tetragonal FePd2Au (P4/mmm, #123) | vdW-DF-cx | magnetic moment: 0.89 μB/atom
tetragonal Ni3PtSi4Ge4 (I4/mmm, #139) | MACE-MPA-0 (machine-learned potential) | formation energy: -0.28 eV/atom
NbS (P-3m1), Mn substituting for Nb, 1 in 18 | DFT-PBEsol | substitution energy: 1.09 eV
cubic CrCu7 (Fm-3m, #225), iron on the chromium site, site fraction 1/4 | DFT-PBEsol | density of states within about 0.4 eV of the Fermi level: 0.471 states/eV per atom | spin polarisation near the Fermi level: -23.03 % | net spin moment of the cell: 14.54 μB | largest spin moment on one atom: 3.233 μB
orthorhombic WPt5(100) surface (Cmmm, #65), 5.8 Å slab | WC | work function: 5.16 eV
tetragonal Ag2Cu(100) surface (P4/nmm, #129), 9.9 Å slab | DFT (LDA) | density of states within about 0.2 eV of the Fermi level: 0.296 states/eV per atom
trigonal Cd2HgSe2Te (P3m1, #156) | HISS | calculated widest gap near the Fermi level: 0.700 eV | calculated gap between filled and empty levels: 0.700 eV
SrIr4In6 (I-42m), (001) surface, 15.0 Å film | DFT-r2SCAN | work function: 4.18 eV
tetragonal Ta2WO6(001) surface (P4_2/mnm, #136), 8.5 Å slab | DFT-PBEsol | density of states within about 0.2 eV of the Fermi level: 0.625 states/eV per atom
monoclinic ordered In0.5Ga0.5S (P2_1/m, #11) | DFT-HSE06 | formation energy: -0.59 eV/atom
monoclinic Ta4VB6 (P2/m, #10) | PBEsol+DMFT | largest lasting moment of a d shell in the paramagnet: 0.232 μB | largest instantaneous moment of a d shell: 1.793 μB | mass enhancement of the quasiparticles: 1.117
rhombohedral Ta2Mo3 (R-3m, #166), neutral tantalum monovacancy, calculated in a cell of 35 atoms | DFT-PBEsol | density of states within about 0.4 eV of the Fermi level: 0.647 states/eV per atom
tetragonal U2Fe2Sn(100) surface (P4/mbm, #127), 10.8 Å slab | DFT-HSE06 (remark: doubtful: it includes the strain energy of another functional's geometry) | surface energy: 1.73 J/m2
cubic OsAl(110) surface (Pm-3m, #221), 6.4 Å slab | DFT-PBEsol | density of states within about 0.2 eV of the Fermi level: 0.995 states/eV per atom
Mo2GeSi3 (P4mm), (110) surface, 6.8 Å film | rev-vdW-DF2 | density of states within about 0.2 eV of the Fermi level: 0.705 states/eV per atom
hexagonal Hf6PdRhCo2Cu2Al6 (P-6, #174) | MACE-MPA-0 (machine-learned potential) | elastic Debye temperature: 318.2 K
tetragonal TiMoSn(110) surface (I4/mmm, #139), 4.4 Å slab | DFT-r2SCAN | surface energy: 1.64 J/m2
tetragonal Ca2Rh3PtSn4 (P-4m2, #115), neutral platinum-on-rhodium antisite (4-fold site), calculated in a cell of 30 atoms | DFT-PBEsol | density of states within about 0.4 eV of the Fermi level: 0.561 states/eV per atom
trigonal Cs2PbF6(10-10) surface (P-3m1, #164), 11.1 Å slab | HISS+SOC | calculated band gap: 6.87 eV
monoclinic copper selenate (CuSeO4) (C2/c, #15), niobium on the selenium site, site fraction 1/6 | DFT-r2SCAN | substitution energy: -5.42 eV
tetragonal PtIn5 (I4/mcm, #140) | PET-OMat-S (machine-learned potential) | elastic constant C44: 15.62 GPa | Poisson's ratio (Hill average): 0.331 | longitudinal speed of sound in a polycrystal: 2.997 km/s | transverse speed of sound in a polycrystal: 1.506 km/s | elastic Debye temperature: 174.1 K
cubic Mn2Rh6B(111) surface (Fm-3m, #225), 13.4 Å slab | r2SCAN+rVV10 | work function: 4.83 eV
rhombohedral BaMoO3 (R-3m, #166) | AM05 | density of states within about 0.4 eV of the Fermi level: 0.417 states/eV per atom | spin polarisation near the Fermi level: 28.43 % | largest spin moment on one atom: 0.819 μB
tetragonal ordered Ga0.8Al0.2P0.8As0.2 (I-4m2, #119), neutral aluminum-on-arsenic antisite, calculated in a cell of 50 atoms | DFT-r2SCAN | calculated widest gap near the Fermi level: 0.840 eV | calculated gap between filled and empty levels: 0.193 eV